Task: estimate the transition-state theory on r²SCAN+rVV10 result for the reaction O-H* + hexyne → O-(hexyne·H)* (hexyne = 3-hexyne) on amorphous MoO3 slab with a surface OH density of 4.1 per nm², modeling the native oxide on molybdenum (1.46 nm² cell, gas at 10 Pa) (remark: this method missed its lab check on sticking probabilities; one patch of a glass that a learned potential made).
Answer: Arrhenius activation energy of the reaction from the adsorbed state at 250 °C 0.73 eV, lg(A/s⁻¹) for the forward reaction of the adsorbed reactant, T = 250 °C 11.9, log10 of the forward rate constant from the adsorbed state (s⁻¹) at 250 °C 4.8 and log10 of the forward rate per site in s⁻¹ at 250 °C, ignoring the reverse reaction -2.9

Q: What does transition-state theory on optB88-vdW//r²SCAN+rVV10 give for the reaction O-H* + MoCl5 → O-MoCl4* + HCl at a full inhibitor layer of acetylacetone (enol) (bound by Hacac + OH* → C5H7O2* + H2O; 3.6 per nm²), less one molecule per cell, on amorphous Al2O3 with 7.2 OH per nm² (1.11 nm² cell, gas at 10 Pa) (remark: not checked against measurements; from a constrained structure, not a true saddle; one patch of a glass that a learned potential made; the slab has a lower form; the top may be a constrained point on the way into the layer; with estimated vibrations)?
A: The Arrhenius activation energy of the reaction from the adsorbed state at 400 °C is 0.46 eV, the log10 of the forward rate constant from the adsorbed state (s⁻¹) at 400 °C is 6.9 and the log10 of the reaction probability at 400 °C is -3.9.

Task: estimate the transition-state theory on r²SCAN+rVV10 result for the reaction [CH3S]* + Ru(tmm)(CO)3 → [CH3S]Ru(tmm)(CO)2* + CO (Ru(tmm)(CO)3 = tricarbonyl(trimethylenemethane)ruthenium) at a full inhibitor layer of methanethiol (bound by MeSH → CH3S* + ½ H2; 6.2 per nm²), less one molecule per cell, on bare TiN(100) (1.78 nm² cell, gas at 10 Pa) (remark: not checked against measurements; an unconfirmed saddle; with estimated vibrations).
Answer: Arrhenius activation energy of the reaction from the adsorbed state at 250 °C 1.77 eV, lg(A/s⁻¹) for the forward reaction of the adsorbed reactant, T = 250 °C 11.3, log10 of the forward rate constant from the adsorbed state (s⁻¹) at 250 °C -5.8, base-10 logarithm of the reverse rate coefficient in s⁻¹ at 250 °C 11.1 and log10 of the reaction probability at 250 °C -21.0

Q: What does transition-state theory on HSE06-D3(BJ)//r²SCAN+rVV10 give for the reaction O-H* + Ru(C6H6)(chd) → O-Ru(C6H6)(chd·H)* (Ru(C6H6)(chd) = (benzene)(1,3-cyclohexadiene)ruthenium) at a full inhibitor layer of acetic acid (bound by AcOH + OH* → C2H3O2* + H2O; 3.4 per nm²), less one molecule per cell, on amorphous SiO2 with 4.1 OH per nm² (1.45 nm² cell, gas at 10 Pa) (remark: not checked against measurements; a spectator ligand has slipped on or left its metal; an unconfirmed saddle; one patch of a glass that a learned potential made; the slab has a lower form; with estimated vibrations)?
A: The Arrhenius activation energy of the reaction from the adsorbed state at 250 °C is 1.69 eV, the log10 of the forward rate constant from the adsorbed state (s⁻¹) at 250 °C is -3.8, the base-10 logarithm of the reverse rate coefficient in s⁻¹ at 250 °C is 9.0 and the log10 of the forward rate per site in s⁻¹ at 250 °C, ignoring the reverse reaction is -10.9.

Q: What does transition-state theory on rev-vdW-DF2//r²SCAN+rVV10 give for the reaction OH* + benzotriazole → C6H4N3* + H2O on amorphous HfO2 surface with an OH density of 6.7 nm⁻² (1.19 nm² cell, gas at 10 Pa) (remark: this method missed its lab check on sticking probabilities; a lower path may exist; one patch of a glass that a learned potential made; other bonds change too)?
A: The Arrhenius activation energy of the reaction from the adsorbed state at 250 °C is 0.29 eV, the log10 of the forward rate constant from the adsorbed state (s⁻¹) at 250 °C is 10.5 and the log10 of the forward rate per site in s⁻¹ at 250 °C, ignoring the reverse reaction is 4.3.

Task: estimate the transition-state theory on rev-vdW-DF2//r²SCAN+rVV10 result for the reaction Hf(NMe2)4 → C8H23HfN4* + H* (by C-H scission; Hf(NMe2)4 = tetrakis(dimethylamido)hafnium) at a full inhibitor layer of N,N-dimethylaniline (bound by PhNMe2 → C8H10N* + ½ H2; 2.0 per nm²), less one molecule per cell, on bare W(110) (1.48 nm² cell, gas at 10 Pa) (remark: not checked against measurements; with estimated vibrations).
Answer: Arrhenius activation energy of the reaction from the adsorbed state at 250 °C 0.44 eV, log10 of the forward rate constant from the adsorbed state (s⁻¹) at 250 °C 8.8, base-10 logarithm of the reverse rate coefficient in s⁻¹ at 250 °C 2.0 and log10 of the reaction probability at 250 °C -6.5

Q: What does transition-state theory on rev-vdW-DF2//r²SCAN+rVV10 give for the reaction [C5H7O2]* + RuO4 → [C5H7O2]O2RuO2* at a full inhibitor layer of acetylacetone (enol) (bound by Hacac + NH2* → C5H7O2* + NH3; 3.4 per nm²), less one molecule per cell, on NH2/NH-terminated amorphous Si3N4 (4.3 NH2/nm², 4.3 NH/nm²) (1.16 nm² cell, gas at 10 Pa) (remark: not checked against measurements; an unconfirmed saddle; its edge-sharing tetrahedra may be unusually reactive; one patch of a glass that a learned potential made; the slab has a lower form; with estimated vibrations)?
A: The Arrhenius activation energy of the reaction from the adsorbed state at 250 °C is 0.28 eV, the log10 of the forward rate constant from the adsorbed state (s⁻¹) at 250 °C is 9.1, the base-10 logarithm of the reverse rate coefficient in s⁻¹ at 250 °C is 0.8 and the log10 of the forward rate per site in s⁻¹ at 250 °C, ignoring the reverse reaction is 1.5.

Q: What does transition-state theory on r²SCAN+rVV10 give for the reaction Si-H* + Ru(C6H6)(chd) → Si-Ru(C6H6)(chd·H)* (Ru(C6H6)(chd) = (benzene)(1,3-cyclohexadiene)ruthenium) on 2×1-reconstructed Si(100) with both atoms of each dimer terminated by one H apiece (1.18 nm² cell, gas at 10 Pa) (remark: this method missed its lab check on sticking probabilities; a lower path may exist; with estimated vibrations)?
A: The Arrhenius activation energy of the reaction from the adsorbed state at 250 °C is 1.37 eV, the lg(A/s⁻¹) for the forward reaction of the adsorbed reactant, T = 250 °C is 12.4, the log10 of the forward rate constant from the adsorbed state (s⁻¹) at 250 °C is -0.8, the base-10 logarithm of the reverse rate coefficient in s⁻¹ at 250 °C is 1.2 and the log10 of the forward rate per site in s⁻¹ at 250 °C, ignoring the reverse reaction is -9.5.

Q: What does transition-state theory on r²SCAN+rVV10 give for the reaction [C5H7O2]* + Ru(dmbd)(CO)3 → [C5H7O2]Ru(dmbd)(CO)2* + CO (Ru(dmbd)(CO)3 = tricarbonyl(2,3-dimethylbutadiene)ruthenium) at a full inhibitor layer of acetylacetone (enol) (bound by Hacac → C5H7O2* + ½ H2; 2.7 per nm²) on bare Cu(111) (1.48 nm² cell, gas at 10 Pa) (remark: not checked against measurements; with estimated vibrations)?
A: The Arrhenius activation energy of the reaction from the adsorbed state at 250 °C is 2.11 eV, the lg(A/s⁻¹) for the forward reaction of the adsorbed reactant, T = 250 °C is 11.1, the log10 of the forward rate constant from the adsorbed state (s⁻¹) at 250 °C is -9.3, the base-10 logarithm of the reverse rate coefficient in s⁻¹ at 250 °C is 11.0 and the log10 of the reaction probability at 250 °C is -23.0.

Q: What does transition-state theory on optB88-vdW//r²SCAN+rVV10 give for the reaction Ru(chd)(CO)3 → Ru(chd)(CO)2* + CO* (Ru(chd)(CO)3 = tricarbonyl(1,3-cyclohexadiene)ruthenium) at a full inhibitor layer of (dimethylamino)trimethylsilane (bound by SiMe3(NMe2) → SiC5H14N* + ½ H2; 1.9 per nm²) on bare Ru(0001) (1.57 nm² cell, gas at 10 Pa) (remark: not checked against measurements; from a constrained structure, not a true saddle; the inhibitors move aside, over an unknown barrier; the rate leaves out the wait in a deeper state, so may be far too fast; the top may be a constrained point on the way into the layer; with estimated vibrations)?
A: The Arrhenius activation energy of the reaction from the adsorbed state at 250 °C is 0.05 eV, the log10 of the forward rate constant from the adsorbed state (s⁻¹) at 250 °C is 11.5, the base-10 logarithm of the reverse rate coefficient in s⁻¹ at 250 °C is -5.1 and the log10 of the reaction probability at 250 °C is -1.8.